## tetragonal Zn4Pt2Ba (space group P4_2/mnm, #136)
DFT (r2SCAN) results
density of states within about 0.4 eV of the Fermi level: 0.273 states/eV per atom

## orthorhombic Pd2B (space group Pnnm, #58), Ni on the Pd site (Ni_Pd), 25% Ni doping
r²SCAN+SOC results
density of states within about 0.4 eV of the Fermi level: 0.284 states/eV per atom

## triclinic Pd2Ca5 (space group P-1, #2), Ti on the Ca site (Ti_Ca) (4-fold site), 1 in every 20 substituted
optB88-vdW results
density of states within about 0.4 eV of the Fermi level: 0.768 states/eV per atom

## Y2HfAs3 (space group C2/m)
DFT (r2SCAN) results
density of states within about 0.4 eV of the Fermi level: 0.265 states/eV per atom

## hexagonal RhMnAs (space group P6_3mc, #186), neutral Rh antisite on the Mn site (Rh_Mn), 36-atom supercell
DFT (PBEsol) results
density of states within about 0.4 eV of the Fermi level: 0.541 states/eV per atom
spin polarisation near the Fermi level: -11.08 %
net spin moment of the cell: 37.54 μB
largest spin moment on one atom: 3.469 μB

## monoclinic Ni4Pd3IrSi8 (space group Cm, #8), neutral Pd self-interstitial (Pd_i), 32-atom supercell
HISS results
density of states within about 0.4 eV of the Fermi level: 0.200 states/eV per atom

## trigonal TiZr2HfN4 (space group P3m1, #156), neutral vacant N site (Va_N) (next to 3 Hf and 3 Zr), 32-atom supercell
r²SCAN-L results
density of states within about 0.4 eV of the Fermi level: 0.351 states/eV per atom

## CdSiAs2 (space group P-4m2), neutral As vacancy, 32-atom cell
hybrid DFT (HSE06) results
density of states within about 0.4 eV of the Fermi level: 0.153 states/eV per atom

## monoclinic Sn2SeSTe2 (space group Pm, #6)
DFT-LDA results
density of states within about 0.4 eV of the Fermi level: 0.302 states/eV per atom

## Ag7Al (space group P4/mmm), neutral Ag vacancy (site 3 of 4), 32-atom cell
DFT (r2SCAN) results
remark: doubtful
density of states within about 0.4 eV of the Fermi level: 0.295 states/eV per atom

## Hf4Ru7Ge6 (space group Im-3m), neutral Ru vacancy (12-fold site), 34-atom cell
DFT (PBEsol) results
density of states within about 0.4 eV of the Fermi level: 0.576 states/eV per atom

## trigonal NbS (space group P3m1, #156), Bi on the Nb site (Bi_Nb), 1 in every 18 substituted
hybrid DFT (HSE06) results
density of states within about 0.4 eV of the Fermi level: 0.506 states/eV per atom